{"formula": "methylated a-SiO2 slab modeling SiOCH, bearing 2.8 Si-CH3 groups and 1.4 OH groups per nm²", "case": "SiH4 adsorbed, in-plane cell area 1.45 nm²", "xc": "ωB97M-V//r2SCAN+rVV10", "remark": "not checked against measurements; one patch of a glass that a learned potential made; the slab may have a lower form", "molecular adsorption energy (negative if bound) [eV]": -0.33}
{"formula": "clean Mo(110) surface", "case": "dicarbonyl(methylcyclopentadienyl)(nitrosyl)molybdenum adsorbed on a full inhibitor layer of butanethiol (bound by BuSH → C4H9S* + ½ H2; 5.9 per nm²), in-plane cell area 1.54 nm²", "xc": "optB88-vdW//r2SCAN+rVV10", "remark": "not checked against measurements", "molecular adsorption energy (negative if bound) [eV]": -0.59}